DFT results

Ru substituted for Si at the (211) twin boundary of C11b-type MoSi2, Γ = 1/0.85 atoms/nm² by RPBE (remark: not checked against measurements) => Rice-Wang change in the work of separation per solute atom (negative if embrittling) (solute left where the cleavage finds it) 1.03 eV